{"formula": "Mg3Ti4N7", "sg": "R3", "xc": "DFT (r2SCAN)", "bulk modulus [GPa]": 229}
{"formula": "WFe7Al12Si10", "sg": "R3", "xc": "hybrid DFT (HSE06)", "calculated band gap [eV]": 0.00}
{"formula": "Fe2MnGa", "sg": "Fm-3m", "xc": "OFR2", "energy of formation [eV/atom]": -0.07}
{"formula": "NaIO3", "sg": "Pnma", "xc": "hybrid DFT (HSE06)", "calculated least direct gap [eV]": 5.36}